Computed values

With ωB97X-D3(BJ), we obtain for gaseous MoF2⁻ (sextet, anion of: molybdenum difluoride) (remark: a ground state's spin is unsure) a Hirshfeld charge on Mo of -0.02 e, a Hirshfeld atomic charge of each F of -0.49 e, a Hirshfeld spin population on the Mo atom of 4.77 and an unpaired spin population on each fluorine from Hirshfeld analysis of 0.12.
Calculations on the product complex (PC) for the ligand exchange Ir(CH2CHCH2)(CO)3(g) + BH3(g) → IrH(CO)3(g) + BH2CH2CHCH2(g) (calculated as a singlet) with ωB97X-D3(BJ) yield an Ir-C internuclear distance for the bond broken in going from reactants to products of 2.18 angstrom, a MBO of the Ir–C bond that breaks in the reaction of 1.13, a B-H internuclear distance for the bond broken in going from reactants to products of 3.53 angstrom, a MBO of the B–H bond that breaks in the reaction of 0.00, a r(Ir–H) for the bond made in the reaction of 1.62 angstrom and a Mayer bond order for the iridium–hydrogen bond established in the course of the reaction of 0.81.
Calculations on an isolated neutral Ar–Zn atom pair (lowest electronic state found, relative to the separated-atom limit) with scalar-relativistic PBE0 (remark: not checked against measurements) yield an interaction potential at an internuclear distance of 3 Å of 0.145 eV, an interaction potential at an internuclear distance of 3.25 Å of 0.064 eV and an interaction potential at an internuclear distance of 3.5 Å of 0.024 eV.
Calculations on the reaction Si-H + NH3 → Si-NH2 + H2 of one molecule with one Si-H bond in hydrogenated amorphous silicon carbide (SiC:H) with 42% H (modelled as Si40C44H60) (at one 1.49 Å bond picked as typical, with the attacked Si bonded to 1 H, 2 C and 1 Si, and the leaving H to 1 Si) with rev-vdW-DF2 on r2SCAN+rVV10 geometries (remark: barely checked against measurements; the glass is a bond-switching model; probably about 0.2 eV too low, to judge by coupled cluster on molecules) yield a reaction barrier measured from the free molecule and the empty glass of 1.87 eV and a barrier height from the molecule's lowest-energy configuration adjacent to the bond of 1.91 eV.